Computed values

an adsorbed S monomer on ML 1T-SnS2 was studied in rev-vdW-DF2 (remark: not checked against measurements), where its adatom adsorption energy E_ads (gas-phase atom as zero, negative if bound) equals -2.266 eV.
a single W adatom on Cu(100) with a quarter monolayer of N was studied in r2SCAN+rVV10 (remark: this method missed its lab check on metal adatoms; the adatom is metastable, as it's lower once it enters or rearranges the surface; the added element's arrangement is assumed), where its adatom adsorption energy E_ads (gas-phase atom as zero, negative if bound) equals -6.617 eV.
a single Cu adatom on the Al(111) surface alloy with 25 at.% Zr in the outermost layer was studied in DFT-PBEsol (remark: the same calculation in r2SCAN+rVV10 missed its lab check on metal adatoms; the adatom is metastable, as it's lower once it enters or rearranges the surface; the added element's arrangement is assumed), where its adatom adsorption energy E_ads (gas-phase atom as zero, negative if bound) equals -3.071 eV.
Within RPBE, a single N adatom on Ni(100) (remark: not checked against measurements) is found to have an adatom adsorption energy E_ads (gas-phase atom as zero, negative if bound) of -5.639 eV.
Within r2SCAN+rVV10, an indium adatom on palladium (111) (remark: this method missed its lab check on metal adatoms; the slab's magnetism may be an artefact) is found to have an adatom adsorption energy E_ads (gas-phase atom as zero, negative if bound) of -4.030 eV.
Within DFT-PBEsol, a germanium adatom on molybdenum (100) (remark: not checked against measurements) is found to have an adatom adsorption energy E_ads (gas-phase atom as zero, negative if bound) of -6.461 eV.
Within r2SCAN+rVV10, a fluorine adatom on tungsten (211) (remark: not checked against measurements; the program warned about an electronic state; the slab's magnetism may be an artefact) is found to have an adatom adsorption energy E_ads (gas-phase atom as zero, negative if bound) of -5.956 eV.
Within RPBE, an individual Ir adatom on Au(111) at +1.5% (tensile) in-plane biaxial strain (remark: the same calculation in r2SCAN+rVV10 missed its lab check on metal adatoms; functionals disagree on its spin) is found to have an adatom adsorption energy E_ads (gas-phase atom as zero, negative if bound) of -3.188 eV.
Within HSE06+D3(BJ)//r2SCAN+rVV10, a single Co adatom on bare InAs(110) (remark: the same calculation in r2SCAN+rVV10 missed its lab check on metal adatoms; the adatom is metastable, as it's lower once it enters or rearranges the surface; it lies within the top layers, so is no ordinary adatom) is found to have an adatom adsorption energy E_ads (gas-phase atom as zero, negative if bound) of -1.987 eV.
Within r2SCAN+rVV10, an aluminum adatom on silver (110) (remark: this method missed its lab check on metal adatoms) is found to have an adatom adsorption energy E_ads (gas-phase atom as zero, negative if bound) of -3.492 eV.
a single W adatom on one layer of pseudomorphic Ru on Pt(111) was studied in r2SCAN+rVV10 (remark: this method missed its lab check on metal adatoms; the adatom is metastable, as it's lower once it enters or rearranges the surface; the program warned about an electronic state; the slab's magnetism may be an artefact; the added element's arrangement is assumed), where its adatom adsorption energy E_ads (gas-phase atom as zero, negative if bound) equals -7.810 eV.
Within HSE06+D3(BJ)//r2SCAN+rVV10, a single V adatom on bare Si(100), with buckled dimers (p(2×2)) (remark: the same calculation in r2SCAN+rVV10 missed its lab check on metal adatoms; the adatom is metastable, as it's lower once it enters or rearranges the surface; it lies within the top layers, so is no ordinary adatom; D3's coefficients switch near this geometry; functionals disagree on its spin) is found to have an adatom adsorption energy E_ads (gas-phase atom as zero, negative if bound) of -3.461 eV.